Compound	Symmetry	System	Theory	Calculated band gap [eV]
Bi2O2Se	I4/mmm	-	DFT-HSE06	1.1
Ti3ZnAl3Si2 (titanium zinc aluminum silicide)	No. 189	-	DFT-HSE06	0.0
Pb4SSe2Te	No. 160	biaxially strained by +3% in the (11-20) plane	r2SCANh	1.1
Pt8Ag intermetallic	No. 139	-	vdW-DF3-opt1	0.0